First-principles data

Compound, Case, Theory, Remark, Result
the reaction HMe-amd* → Me-amd* + H* on Al-terminated RuAl(100), "HMe-amd: N,N'-dimethylacetamidine, Me-amd: N,N'-dimethylacetamidinate", harmonic transition-state theory on r2SCAN+rVV10//rev-vdW-DF2, the same calculation in rev-vdW-DF2 missed its lab check on barriers, "log10 of the forward rate constant in s⁻¹ (200 °C) 7.4; log10 of the forward rate constant in s⁻¹ (300 °C) 8.6; log10 of the forward rate constant in s⁻¹ (400 °C) 9.5; log10 of the backward rate constant in s⁻¹ (300 °C, per site at unit coverages) 0.5; log10 of the reaction probability per collision from the gas (300 °C) 0.0"
decomposition of surface-bound CH₃N(C)CH₂CCH₂ to surface-bound CH₃N(C)CH₂CCH and hydrogen adatom on Ni(111), -, harmonic transition-state theory on optB88-vdW//rev-vdW-DF2, the same calculation in rev-vdW-DF2 missed its lab check on barriers, "log10 of the forward rate constant in s⁻¹ (200 °C) 10.6; log10 of the forward rate constant in s⁻¹ (300 °C) 11.0; log10 of the forward rate constant in s⁻¹ (400 °C) 11.3; log10 of the backward rate constant in s⁻¹ (300 °C, per site at unit coverages) 4.4"
reaction Ru(CH2CHCHCH2)(PhEt)* → Ru(PhEt)* + CH2CHCHCH2* on Ru(0001) precovered with 7.5 NH per nm², "1.59 nm² cell, PhEt: ethylbenzene", harmonic transition-state theory on r2SCAN+rVV10//rev-vdW-DF2, "the same calculation in rev-vdW-DF2 missed its lab check on clean surfaces' barriers; a lower path may have been missed; only an estimate, as no saddle converged; may be too fast, as any rise to the separated fragments isn't counted", "log10 of the forward rate constant in s⁻¹ (200 °C) -2.2; log10 of the forward rate constant in s⁻¹ (300 °C) 1.0; log10 of the forward rate constant in s⁻¹ (400 °C) 3.3; log10 of the reaction probability per collision from the gas (300 °C, if the layer doesn't block it) -4.3"
the reaction SiH2OCH(CH2N(CH3)2)(CH3)* → SiHOCH(CH2N(CH3)2)(CH3)* + H* on Ni-terminated δ-Ni2Si(100) (axes b < a < c), -, harmonic transition-state theory on rev-vdW-DF2, this method missed its lab check on barriers, "log10 of the forward rate constant in s⁻¹ (200 °C) 10.3; log10 of the forward rate constant in s⁻¹ (300 °C) 10.8; log10 of the forward rate constant in s⁻¹ (400 °C) 11.1; log10 of the backward rate constant in s⁻¹ (300 °C, per site at unit coverages) 12.8"